DFT results

the reaction RhCl(CO)2* → Rh(CO)2* + Cl* on Rh(111) precovered with 15.9 Zn per nm², 1.01 nm² cell
functional: harmonic transition-state theory on r²SCAN+rVV10//rev-vdW-DF2
remark: the same calculation in rev-vdW-DF2 missed its lab check on clean surfaces' barriers; it may split as it lands; the slab's lower magnetic state isn't used; may be too fast, as any rise to the separated fragments isn't counted
log10(k_f/s⁻¹) at 200 °C: 12.4
log10(k_f/s⁻¹) at 300 °C: 12.4
log10(k_f/s⁻¹) at 400 °C: 12.4

Ir(CH2CHCH2)3* + H* -> Ir(CH2CHCH2)2* + CH3CHCH2* on Ir (100)
functional: harmonic transition-state theory on optB88-vdW//rev-vdW-DF2
remark: the same calculation in rev-vdW-DF2 missed its lab check on barriers; only an estimate, as no saddle converged
200 °C forward rate constant per site at unit coverages, log10(k/s⁻¹): 9.6
300 °C forward rate constant per site at unit coverages, log10(k/s⁻¹): 10.1
400 °C forward rate constant per site at unit coverages, log10(k/s⁻¹): 10.5
log10 of the reverse reaction rate per site in s⁻¹ at unit coverages and 300 °C: -20.8

surface reaction Mo(C6H6)2_ads → Mo(C6H6)_ads + C6H6_ads over Mo(321)
functional: harmonic transition-state theory on optB88-vdW//rev-vdW-DF2
remark: the same calculation in rev-vdW-DF2 missed its lab check on barriers; an adsorbate's ring lies on the surface, and has nearly left its metal; close to its periodic image, so may depend on the cell's size; the barrier may be too low, as DFT didn't follow the whole path; DFT didn't follow the whole path; an earlier saddle may be higher
log10(k_f/s⁻¹) at 200 °C: 11.0
log10(k_f/s⁻¹) at 300 °C: 11.3
log10(k_f/s⁻¹) at 400 °C: 11.5
log10 of the reverse reaction rate per site in s⁻¹ at unit coverages and 300 °C: 5.8

reaction Ru(EtCp)2* + H* → Ru(EtCp)* + EtCpH* on Ru(10-15) precovered with 11.8 H per nm², 1.69 nm² cell, EtCpH: 1-ethylcyclopentadiene
functional: harmonic transition-state theory on RPBE//rev-vdW-DF2
remark: an adsorbate's ring lies on the surface, and has nearly left its metal; an adsorbed state may be short-lived; the barrier may be too low, as DFT didn't follow the whole path; DFT didn't follow the whole path; may be too fast, as any rise to the separated fragments isn't counted
200 °C forward rate constant per site at unit coverages, log10(k/s⁻¹): 1.7
300 °C forward rate constant per site at unit coverages, log10(k/s⁻¹): 3.7
400 °C forward rate constant per site at unit coverages, log10(k/s⁻¹): 5.2